First-principles data

the reaction RuCp2* + O* → Ru(Cp)* + cyclo[CH(O)CHCHCHCH]* on Ru(10-15) / harmonic transition-state theory on rev-vdW-DF2 (remark: this method missed its lab check on barriers; only an estimate, as no saddle converged) / log10 of the forward rate constant in site⁻¹ s⁻¹ at 200 °C and unit coverages: -11.2 / log10 of the forward rate constant in site⁻¹ s⁻¹ at 300 °C and unit coverages: -7.2 / log10 of the forward rate constant in site⁻¹ s⁻¹ at 400 °C and unit coverages: -4.3 / log10 of the site-normalized backward rate constant in s⁻¹ at unit coverages, 300 °C: -7.9
non-crystalline In–Ga–Zn oxide with [In]:[Ga]:[Zn] = 1:3:2, O atom (bonded to 2 In and 2 Ga at 1.96 to 2.33 Å), defect-free quenched configuration #1 / r²SCAN with semicore states (remark: such values missed their lab check; a learned potential made the glass) / C_Q(¹⁷O): 2.59 MHz